Compound; Space group; Functional; Result
Se6S2; Fddd; DFT-r2SCAN; "crystallographic density Dx 3.46 g/cm^3; signed distance to the hull of all other phases (positive above) 14 meV atom⁻¹; cohesive energy Ec 2.62 eV atom⁻¹"
Ta2ReAu3; #123; DFT-r2SCAN; "crystallographic density Dx 18.50 g/cm^3; signed distance to the hull of all other phases (positive above) 111 meV atom⁻¹; cohesive energy Ec 5.73 eV atom⁻¹; DOS at EF 0.54 per eV per atom"
Li2W4O8I3Br7; #2; r2SCAN+rVV10; "crystallographic density Dx 5.48 g/cm^3; signed distance to the hull of all other phases (positive above) 10 meV atom⁻¹; cohesive energy Ec 4.61 eV atom⁻¹"
Rb4Bi4O11F; #139; r2SCAN+rVV10; "crystallographic density Dx 7.45 g/cm^3; signed distance to the hull of all other phases (positive above) 41 meV atom⁻¹; cohesive energy Ec 3.70 eV atom⁻¹; DOS at EF 0.05 per eV per atom"